First-principles data

hydroxylated α-cristobalite SiO2(101) (single silanols, 4.9 OH/nm²), band of the bend of OH bonded to Si (mixed with the rock of CH3 bonded to Si; Si-O stretch of OH bonded to Si; 2 modes per cell) at the reacting site after the step O-H* + SiMe3(NMe2) → O-SiMe3* + HNMe2, cell covering 1.6 square nanometres / r2SCAN+rVV10 (remark: not checked against measurements; the product may have lower forms) / infrared intensity (per cell, field normal to the surface) 180 km/mol